Simulation summary

F$_6$HgK$_2$Pd in P2$_1$/c, transition: Néel | r²SCAN fit to orders | Néel temperature in the mean-field approximation from a fit to the energies of magnetic configurations: 69 K | θ$_{CW}$ (fit to energies of magnetic configurations): -155 K | spin-wave bandwidth (total-energy mapping method): 30 meV | spin-wave speed c from a spin model fitted to the energies of magnetic orderings: 19.7 km s⁻¹
Br$_5$Sc$_2$Te$_2$Y in P$\bar{1}$ | HSE06 | calculated VBM–CBM gap: 1.25 eV